| Compound | System | Functional | Remark | Result |
|---|---|---|---|---|
| amorphous In-Zn oxide (In:Zn = 5:1) | O atom (neighbours Zn at 1.97 Å (which has 4 O), In at 2.12 Å (6 O), In at 2.21 Å (6 O), In at 2.29 Å (3 O); 3.16 Å from the defect) at an O vacancy (charge 0; the missing O was bonded to 3 In; nearest metals In at 1.6 Å, In at 1.9 Å, In at 2.1 Å, In at 3.6 Å and In at 3.6 Å) | HSE06 ΔSCF on r2SCAN geometries | not checked against measurements; a learned potential made the glass | O 1s XPS binding energy shift vs. the mean over O atoms in the defect-free film 0.58 eV |
| reaction Al(acac)I* → Al(acac)* + I* on Al/Cu-terminated θ-CuAl2(101) | acac: acetylacetonate | r2SCAN+rVV10//rev-vdW-DF2 | the same calculation in rev-vdW-DF2 missed its lab check | reaction barrier measured from the adsorbed reactant 0.32 eV |
| amorphous MgSiO3 | reaction Mg-O + NH3 → Mg-NH2 + H-O of one molecule with one Mg-O bond, at one 1.88 Å bond picked for a low product, with the attacked Mg bonded to 4 O, and the leaving O to 1 Si and 2 Mg at angles of 118° and 119° to the bond | r2SCAN on r2SCAN+rVV10 geometries | the same calculation in r2SCAN+rVV10 missed its lab check on reaction energies; a learned potential made the glass; other bonds change too; the search is unsure in glasses with a metal; the attacked bond doesn't fully break | reaction energy relative to the gas-phase molecule and the pristine glass (negative = exothermic) -0.27 eV |
| amorphous In-Ga-Zn oxide (In:Ga:Zn = 2:1:3) | O atom (bonded to 1 In, 2 Ga and 1 Zn; 3.56 Å from the defect) at an O vacancy (charge +2; the missing O was bonded to 1 In, 1 Ga and 2 Zn; nearest metals Zn at 2.1 Å, Zn at 2.3 Å, In at 2.4 Å, Ga at 2.4 Å and Zn at 3.3 Å) | DFT (r2SCAN) | not checked against measurements; a learned potential made the glass; without the cell's charged background, about 0.2 eV higher per unit of positive charge; with the core hole its sign may differ | initial-state O 1s core-level shift (CLS) from the mean O binding energy in the defect-free film 1.02 eV; initial-state O 1s core-level binding energy shift relative to the same atom in the defect-free structure 0.35 eV |